Crystal	Space group	Method	Enthalpy of formation [eV/atom]
CsPbO6I	P312	mBEEF	-1.01